First-principles data

Formula; System; Method; Remark; Result
bare W(110); "reaction MoCl5 → MoCl4* + Cl* at a full inhibitor layer of 1,3-dimethylimidazol-2-ylidene (bound by IMe → C5H7N2* + ½ H2; 3.4 per nm²), 1.48 nm² cell"; r²SCAN+rVV10; "an unconfirmed saddle; the inhibitors move aside, over an unknown barrier"; "d(Mo–Cl) of the reacting pair at the TS 2.91 Å; d(Mo–W) of the reacting pair at the TS 2.73 Å; d(Cl–W) of the reacting pair at the TS 3.32 Å"
bare TiN(100); "reaction MoOCl4 → MoOCl3* + Cl* at a full inhibitor layer of bis(dimethylamino)dimethylsilane (bound by SiMe2(NMe2)2 → SiC4H12N* + C2H6N*; 1.1 per nm²), 1.78 nm² cell"; r²SCAN+rVV10; -; "d(Mo–Cl) of the reacting pair at the TS 3.68 Å; d(Cl–Ti) of the reacting pair at the TS 2.84 Å"
clean (110) surface of molybdenum; "reaction MoCl5 → MoCl4* + Cl* at a full inhibitor layer of pentanenitrile (bound by BuCN → C5H8N* + ½ H2; 2.6 per nm²), less one molecule per cell,, A = 1.54 nm² per cell"; r²SCAN+rVV10; -; "shorter of the two Mo-Cl distances involved in the reaction at the transition state 2.52 Å; transition-state Mo-Cl distance of the reacting pairs, longer of the two 2.98 Å; reacting Mo–Mo distance in the transition state 2.74 Å"
clean (111) surface of copper; "reaction MoO2Cl2 → MoO2Cl* + Cl* at a full inhibitor layer of ethanol (bound by EtOH → C2H5O* + ½ H2; 4.7 per nm²), A = 1.48 nm² per cell"; r²SCAN+rVV10; -; "d(Mo–Cl) of the reacting pair at the TS 3.02 Å; d(Mo–Cu) of the reacting pair at the TS 2.87 Å; d(Cl–Cu) of the reacting pair at the TS 2.46 Å"